DFT results

crystal & space group & system & theory & remark & binding-energy shift of the As 3d photoemission peak from its position in the defect-free material [eV] \\
\hline
zinc-blende GaAs & F-43m & As on Ga's site next to interstitial H, charge +1, atom: As with 1 H at 1.53 Å, 3 Ga at 2.45 to 2.46 Å and 1 As at 3.05 Å, 1.5 Å from the defect & PBEsol ΔSCF on r2SCAN geometries & such values missed their lab check; one k-point can split like atoms by about 0.3 eV & 0.28 \\